Computed values

intermetallic Na2AuBi (space group Cmcm), Sn_Bi center, 1 of 8 replaced / LDA / calculated energy gap between occupied and unoccupied states: 0.000 eV
vacancy-ordered double perovskite Rb2PdI6, K substituting for Rb, 1 in 8 / r²SCAN+rVV10 / calculated energy gap between occupied and unoccupied states: 0.018 eV
indium gallium aluminum antimonide In3Ga2AlSb6 (space group P2), neutral v_In center (site 1 of 2), 24 atoms per supercell / TM / calculated energy gap between occupied and unoccupied states: 0.000 eV
β-FeSO4 / PBEsol / calculated energy gap between occupied and unoccupied states: 0.065 eV
cadmium tin selenide Cd2SnSe4 (space group I-4), vanadium incorporated on the Sn sublattice, 1 of 5 replaced / DD-RSH-CAM / calculated energy gap between occupied and unoccupied states: 2.325 eV / total spin moment m_s of the cell: 1 μ_B / maximum local spin moment: 1.403 μ_B
In1 Sb1 Te2 (space group R3m), Bi_Te center (site 1 of 2), 1 of 14 replaced / LAK / calculated energy gap between occupied and unoccupied states: 0.000 eV
Al5NAs3Sb (space group Cm), Te substituting for As (site 1 of 3), 1 in 18 / HSE06 / calculated energy gap between occupied and unoccupied states: 0.000 eV
Ga7 P6 Sb1 (space group R3m), neutral Sb_Ga center (site 4 of 7), 42 atoms per supercell / r²SCAN+SOC / calculated energy gap between occupied and unoccupied states: 0.058 eV
copper tin arsenide CuSn2As3 (space group Cc), S_As center (site 2 of 3), 1 of 18 replaced / HSE06 / calculated energy gap between occupied and unoccupied states: 0.000 eV
Ag1 C1 N1 O1 (space group R3m), neutral Li_i center, 32 atoms per supercell / PBEsol / calculated energy gap between occupied and unoccupied states: 0.000 eV
2H-CrS2, Al_Cr center, 1 of 8 replaced / r²SCAN+SOC (remark: doubtful: the moment doesn't fit the electron count, so bands are partly filled on this k-mesh) / calculated energy gap between occupied and unoccupied states: 0.000 eV
indium gallium aluminum phosphide InGaAl5P7 (space group R3m), neutral v_Al center (site 2 of 5), 42 atoms per supercell / HSE06 / calculated energy gap between occupied and unoccupied states: 0.000 eV